Simulation summary

formula, space group, case, functional, result
FrLuSe2, R-3m, -, mBEEF, calculated smallest direct gap 2.807 eV
beta-barium fluorozirconate(110) surface, -, 6.3 Å slab, HSE03, electron affinity 1.25 eV